DFT results

| Crystal | Symmetry | Theory | Bulk modulus K [GPa] |
|---|---|---|---|
| RbCu4Se3 | P4/mmm | r2SCAN+rVV10 | 49 |
| SrAg4Sb2 | R-3m | r2SCAN+rVV10 | 61 |
| In3AlO6 | Ia-3 | r2SCAN | 181 |
| Ti2CSb | P6_3/mmc | r2SCAN | 146 |
| Zr8C3N2 | R-3m | r2SCAN | 166 |
| HgTeI | C2/m | r2SCAN+rVV10 | 20 |
| LiCa4In3 | R-3m | r2SCAN | 33 |
| Ni2In3 | P-3m1 | r2SCAN | 110 |
| YSc2Rh | Pnma | r2SCAN | 70 |
| La2MnTiO6 | P2_1/c | r2SCAN | 160 |
| Ag3Hg2In3Te8 | P-4 | r2SCAN+rVV10 | 44 |
| Ti2CrB2 | P4/mbm | r2SCAN | 209 |
| ScIn3S6 | R3 | r2SCAN | 84 |
| Ba3Au4Ge4 | Immm | r2SCAN | 61 |
| Ho4C2As | Cmcm | r2SCAN | 102 |
| Al4GeS7 | Pmn2_1 | r2SCAN | 26 |
| Sr4GaON3 | Pbca | r2SCAN | 70 |
| YCo3B2 | P6/mmm | r2SCAN | 206 |
| Ag2TiTeO6 | R3 | r2SCAN+rVV10 | 117 |
| TaVP | Pnma | r2SCAN | 241 |
| Cu2SiSe3 | Cc | r2SCAN | 72 |
| Tm4BS3 | R-3m | r2SCAN | 95 |
| Nb4CN3 | Pm-3m | r2SCAN | 322 |
| MgHfF6 | Fm-3m | r2SCAN | 83 |
| CsPt2Bi2 | C2/m | r2SCAN+rVV10 | 32 |
| Sr3Zn2P4 | C2/m | r2SCAN+rVV10 | 61 |
| AgPtO2 | P2/m | r2SCAN | 141 |
| Mg2HgZnTe4 | I-42m | r2SCAN+rVV10 | 43 |
| DyIr2Si2 | P4/nmm | r2SCAN | 196 |
| MnGe2Te4 | R-3m | r2SCAN | 27 |
| Tl8S3Cl2 | C2/m | r2SCAN+rVV10 | 17 |
| Zn2Ni11O13 | Immm | r2SCAN+U | 209 |